Simulation summary

CdSn₅S₆ (space group Cmm2) by GLLB-SC -> calculated min. direct gap 0.801 eV
Al3AsSb2 (space group P3m1), -1.5% uniaxial strain along [11-20] by DFT (LDA) (remark: doubtful: the gap is so narrow that the bands may be crossed or inverted) -> calculated min. direct gap 0.056 eV
LiRhO₂ (space group R3̄m), in the unit cell of LiCoO₂ by HSE03 -> calculated min. direct gap 3.437 eV
HfZrO4 (space group P-4m2), +2.4% biaxial strain in the (001) plane by GW (G0W0 from LDA) -> calculated min. direct gap 5.677 eV